Simulation summary

a free-standing (100) film of 6 cation layers cut from polar orthorhombic (Pca21) ZrO2, polar axis c, with 1 HF taken up on each face per 26 Å² cell
functional: HSE06 on r²SCAN+rVV10 geometries
remark: not checked against measurements; the bare film is only metastable
integral adsorption energy per HF, starting from the uncovered film (negative for exothermic uptake): -2.120 eV

substrate-free Hf0.5Zr0.5O2 film with a thickness of 6 cation layers, cut parallel to the (100) plane of the polar Pca21 crystal, polarization along the c axis, alternating Hf/Zr layers, coverage of 2 NH3 per 26 Å² on each surface
functional: HSE06 on r²SCAN+rVV10 geometries
remark: not checked against measurements; the bare film is only metastable
integral adsorption energy per NH3, starting from the uncovered film (negative for exothermic uptake): -0.680 eV

substrate-free HfO2 film with a thickness of 6 cation layers, cut parallel to the (010) plane of the polar Pca21 crystal, polar along c, each face carrying 1 × 2 Cl in place of 1 O per 26 Å²
functional: HSE06 on r²SCAN+rVV10 geometries
remark: not checked against measurements; the bare film is only metastable
energy of the exchange reaction between the bare film and HCl, evolving H2O, per O replaced by 2 Cl (negative if exothermic): -1.294 eV
change in ionization potential relative to the bare film (from the bulk VBM, averaged over both surfaces): 1.09 eV